Calculations on Ag1 Gd1 Se2 [I41md] (3 GPa) with DFT (PBEsol) yield a magnetization M of 1.75 Bohr magnetons per atom. Calculations on C1 Mn2 [I4/mcm] (with the lattice vectors of Mn2B) with DFT (PBEsol) yield a magnetization M of 0.32 Bohr magnetons per atom. With LDA (VWN), we obtain for MoTlOF2 [P4/mmm] (P4/mmm order) a magnetization M of 0.00 Bohr magnetons per atom. With HSE06 hybrid DFT, we obtain for Fe2Pd [P-3m1] a magnetization M of 2.27 Bohr magnetons per atom. Calculations on Cs1 I6 Mn1 Sc1 [P312] ((0001) in-plane biaxial strain of -1.5%) with WC yield a magnetization M of 0.56 Bohr magnetons per atom. With LDA+U, we obtain for Al1 Cr2 O6 Sc1 [R3] (+1.6% [0001] uniaxial strain, lateral dimensions fixed) a magnetization M of 0.60 Bohr magnetons per atom. Calculations on Cs2 H6 Mn1 Na1 [P-3m1] ((0001) in-plane biaxial strain of +1.5%) with mBJ yield a magnetization M of 0.20 Bohr magnetons per atom. With BEEF-vdW, we obtain for Cu2 Mn1 Ni1 Te4 [P-42m] a magnetization M of 0.00 Bohr magnetons per atom. With DFT (PBEsol), we obtain for Ag1 Au1 Co1 Sn2 [P3m1] (FM state) a magnetization M of 0.01 Bohr magnetons per atom. With r2SCAN meta-GGA, we obtain for Fe1 O6 Sc2 V1 [R3] a magnetization M of 0.62 Bohr magnetons per atom. Calculations on Co1 Li3 Ni12 [P4/mmm] with PBEsol+SOC yield a magnetization M of 0.50 Bohr magnetons per atom. Calculations on B4 Co1 Ni7 [Amm2] (uniaxial [001] strain of -1%) with SOGGA yield a magnetization M of 0.06 Bohr magnetons per atom.